Simulation summary

Q: What does DD-r2SCANH give for trigonal I6MgRbSb (space group No. 149)?
A: The calculated E_g is 3.96 eV.

Task: estimate the PET-OMAD-S (machine-learned potential) result for rhombohedral CNi3 (space group No. 167) (under biaxial strain of +2% in the (10-10) plane).
Answer: wavenumber of the lowest-lying optical phonon at the Brillouin zone centre (negative if imaginary) 131.1 1/cm

Q: What does r2SCAN meta-GGA give for Cu2ZnCl4 (space group P-42m)?
A: The direction-averaged optical dielectric constant is 3.670 and the direction-averaged n(0) is 1.916.

Task: estimate the PET-OMAD-S (machine-learned potential) result for zinc-blende Sn0.5Ge0.5.
Answer: cell volume per atom 28.5 Å^3/atom

Q: What does N12 give for Ga5PAs3Sb (space group R3m)?
A: The E_f is -0.28 eV/atom.

Q: What does DFT-LDA give for monoclinic O3Ra2Rb2 (space group No. 12)?
A: The E_f is -2.02 eV/atom.

Q: What does r2SCAN+rVV10 give for Pb3HgTe4 (space group R3m) (remark: doubtful: it includes the strain energy of another functional's geometry)?
A: The E_f is -0.20 eV/atom.

Task: estimate the PET-OMat-S (machine-learned potential) result for triclinic BrCuI5Na2Y (space group No. 1).
Answer: wavenumber of the lowest-lying optical phonon at the Brillouin zone centre (negative if imaginary) 27.97 1/cm